{"formula": "a-InGaZnO4", "case": "O atom (bonded to 3 In and 1 Zn; 2.59 Å from the defect) at an O vacancy holding one H (charge -1; as H on metal; the missing O was bonded to 2 In and 2 Zn; nearest metals Zn at 1.6 Å, Zn at 2.2 Å, In at 2.3 Å, In at 2.6 Å and Zn at 3.1 Å)", "xc": "r2SCAN meta-GGA", "remark": "not checked against measurements; a learned potential made the glass; it may ionize in a larger cell; metals trap two of the electrons, and in HSE06 such forms are almost never as stable as charge +1; includes a lasting rearrangement of the glass; without the cell's charged background, about 0.2 eV higher per unit of positive charge; with the core hole its sign may differ", "initial-state oxygen 1s core-electron binding energy minus its mean value in the film without defects [eV]": 0.10, "initial-state chemical shift of the O 1s XPS binding energy from the same atom's defect-free value [eV]": -0.17}